DFT results

TlSe-type In<sub>0.5</sub>Ga<sub>0.5</sub>Se in I4/mcm, no. 140 / r²SCAN / atomic volume 25.8 Å³/atom
WRuNi<sub>2</sub>(100) surface in I-4m2, no. 119, 7.4 Å thick layer / HSE06 / DOS within ~0.2 eV of E<sub>F</sub> 0.623 states/eV per atom
ZnVO3 in Cmcm / PBEsol (remark: doubtful) / directionally averaged hole effective mass (harmonic mean) 8.358 m₀
LuScTa2O8 in P2 / r²SCAN / bulk modulus 171 GPa
ordered Ga<sub>0.7</sub>Al<sub>0.3</sub> in P-1, no. 2, Sn<sub>Ga</sub> (site 4 of 4), 1 out of 28 / PBEsol (remark: doubtful: the cells may differ in a second way, such as a distortion that only some of them made, so their differences needn't come from the stated change) / DOS within ~0.4 eV of E<sub>F</sub> 0.366 states/eV per atom
Hf<sub>3</sub>Zr<sub>3</sub>VBi<sub>2</sub> in P31m, no. 157, neutral vanadium self-interstitial, cell size N<sub>atoms</sub> = 27 / BLYP (remark: doubtful: the average over energy may be far from the value at the Fermi level itself, and can even change the other way) / DOS within ~0.4 eV of E<sub>F</sub> 0.895 states/eV per atom
1T-HfTe2 in P-3m1, S substituting for Te, 1 in 18 / r2SCAN+D3(BJ) / ΔE<sub>sub</sub> -1.24 eV
AuBiO<sub>2</sub>(110) surface in P2<sub>1</sub>/m, no. 11, 9.2 Å thick layer / HISS / calculated band gap 2.71 eV
BaO<sub>2</sub>F in R3m, no. 160, V<sub>O</sub> (q = 0) (5-fold site), cell size N<sub>atoms</sub> = 32 / HSEsol (remark: doubtful: the cells may be in different spin or electronic states, so their differences needn't come from the stated change) / DOS within ~0.4 eV of E<sub>F</sub> 0.463 states/eV per atom
Ni3Ti-type TiPd<sub>3</sub>, Na<sub>Ti</sub> (site 2 of 2), 1 out of 12 / PBEsol / ΔE<sub>sub</sub> 1.85 eV
ordered Ba<sub>0.5</sub>Sr<sub>0.5</sub> in Fd-3m, no. 227 / r²SCAN / a 9.871 angstrom / mass per unit volume 3.107 g/cm3 / mean nearest-neighbour (NN) spacing 4.274 angstrom / smallest interatomic separation 4.274 angstrom
L12 NbRu<sub>3</sub> / BEEF-vdW / DOS within ~0.4 eV of E<sub>F</sub> 1.104 states/eV per atom
Ba5SrMg4 in P4/mmm, Li substituting for Mg (site 1 of 2), 1 in 16 / PET-OMAD-S (machine-learned potential) / ΔE<sub>sub</sub> 0.12 eV
K2MgZrSeS3 in Pm / r²SCAN / Debye temperature (elastic) 347.8 K
Mo<sub>4</sub>Ru<sub>6</sub>CoNi in Cm, no. 8 / SevenNet-0 (machine-learned potential) / E<sub>f</sub> 0.07 eV atom⁻¹
ZrNb<sub>11</sub>Mo<sub>20</sub> in I4/mmm, no. 139 / r²SCAN / DOS within ~0.4 eV of E<sub>F</sub> 0.575 states/eV per atom